First-principles data

[PBE+SOC] epsilon-HfH2(100) surface (I4/mmm), 6.9-Å-thick slab: density of states within about 0.2 eV of the Fermi energy = 0.337 states/eV per atom
[PBE+D3] δ′-LiAl3(111) surface, 7.0-Å-thick slab (remark: doubtful): density of states within about 0.2 eV of the Fermi energy = 0.448 states/eV per atom
[PBE] Bi1 Li1 Pd2(110) surface (Fm-3m), 6.8-Å-thick slab: density of states within about 0.2 eV of the Fermi energy = 0.427 states/eV per atom
[PBE] SrFe2As2 (I4/mmm): density of states within about 0.2 eV of the Fermi energy = 0.577 states/eV per atom
[PBEsol] Si1 Sn3(110) surface (I-42d), 5.6-Å-thick slab: density of states within about 0.2 eV of the Fermi energy = 0.505 states/eV per atom
[vdW-DF-cx] LaNiC2 (Amm2), (010) surface, 9.1 Å film: density of states within about 0.2 eV of the Fermi energy = 0.471 states/eV per atom
[rev-vdW-DF2] Cu3 Pt1 (P2/m): density of states within about 0.2 eV of the Fermi energy = 0.343 states/eV per atom
[PBEsol] hcp Ru (P6_3/mmc): density of states within about 0.2 eV of the Fermi energy = 0.790 states/eV per atom